First-principles data

crystal  symmetry  functional  mass per unit volume [g cm⁻³]  energy relative to competing phases [meV/atom]  cohesive energy per atom [eV/atom]  Fermi-level density of states [per eV per atom]
Ru₂HfGa  Fm3̄m  DFT-r2SCAN  12.34  17  6.09  0.88